| formula | symmetry | system | method | remark | me* [m_e] |
|---|---|---|---|---|---|
| TiSnPtS6 | P3m1 | +1.6% biaxial strain in the (0001) plane, other dimensions held | rev-vdW-DF2 | doubtful: the gap is so narrow that the bands may be inverted | 0.92 |
| perovskite lanthanum lutetium oxide | - | -3.6% biaxial strain in the (100) plane | r2SCAN | - | 2.08 |
| lithium cyanide | Pnma | - | r2SCAN | doubtful: it relaxed to a cell whose proportions differ from the given one's by over 8% | 1.05 |
| Cu2InGaS4 | I-42m | - | HSEsol | - | 0.16 |